Computed values

Calculations on YScGa6 (P4/mmm, tetragonal) with PBEsol yield an E_f of -0.6 eV/atom.
Calculations on Co3Sn4 (R-3m) (on the lattice of Rh3Sn4) with HSE06 yield a computed band gap of 0.0 eV.
With PBEsol, we obtain for In3Al4AsBi6 (R3m) (+0.8% uniaxial strain along [0001]) a volume per atom of 33 A^3/atom.
With HSE06, we obtain for Cr2Pd2AgAu3 (Fmmm, orthorhombic) a DOS near EF (about ±0.2 eV) of 0.272 states/eV per atom, a spin polarization near the Fermi level of 46.67 %, a Hill-averaged shear modulus GH of 44.31 GPa, a Hill Young's modulus EH of 119.1 GPa, a largest on-site spin moment of 4.074 μB and a Poisson's ratio νH in the Hill approximation of 0.344.
Calculations on Ba5Sb2OSe (P4/mmm, tetragonal) with PBEsol yield a lowest Γ-point phonon frequency excluding acoustic modes (imaginary reported as negative) of -89.88 cm^-1.
Calculations on Fe5BGe2 (I4/mcm, tetragonal) (+3% biaxial strain in the (100) plane, other dimensions held) with PBEsol (remark: doubtful) yield a strain energy of 22.11 meV atom⁻¹.
With TM, we obtain for Y4IrSe3 (Cmmm, orthorhombic) (on the lattice of Y4IrS3) a computed band gap of 0.0 eV.
Calculations on ScY2AlGaN5 (Cm) with PBEsol (remark: without LO-TO splitting) yield a highest-frequency Γ mode without LO–TO splitting of 668 cm^-1.